Computed values

Compound	Symmetry	Case	Theory	Strain-induced change in total energy [meV/atom]	Mean in-plane stress σ∥ (positive = tensile) [GPa]
orthorhombic Ca2HgF6 (calcium mercury fluoride)	Immm	(001)-plane biaxial strain: -1.2%	PET-MAD-S 1.6 (machine-learned potential)	1.801	-1.709